DFT results

## RuMoP(10-10) surface (P-62m), 21.0 Å film
DFT (PBE) results
mean nearest-neighbour (NN) spacing: 2.354 Å
film thickness t from the outermost nuclear positions: 19.51 Å
shortest nearest-neighbor distance: 2.245 Å

## Al5As3Sb2 (R3m)
MACE-MPA-0 (machine-learned potential) results
elastic stiffness constant C44: 25.43 GPa
Γ-point frequency of the computational cell's topmost phonon branch: 343.4 1/cm

## Ta2C, slab cut parallel to the (10-10) plane, about 8 Å thick, with V for the outermost Ta
DFT (PBE) results
N(E) within ~0.2 eV of E_F: 0.693 states/eV per atom
DOS spin polarization near E_F: 20.65 %
largest single-site spin moment (m_max): 1.302 μ_B

## Pb2SSe (P2/m)
DFT (PBEsol) results
volume per atom: 27 Å³ per atom